Computed values

| compound | case | functional | remark | mean length of the stretching bonds [Å] |
|---|---|---|---|---|
| alpha-cristobalite SiO2 (101) surface carrying 4.9 × 10¹⁴ single silanols/cm² | band of the O-H stretch of OH bonded to Hf and Si (one mode per cell) at the reacting site after the step Hf-O-H* + Ti(OMe)4 → Hf-O-Ti(OMe)3* + MeOH (earlier: HfCl4 binds at O-H and loses Cl as HCl, then H2O replaces the grafted group's Cl with OH, releasing HCl (three times)), 1.6 nm² surface cell | PBEsol | the product may have lower forms | 0.979 |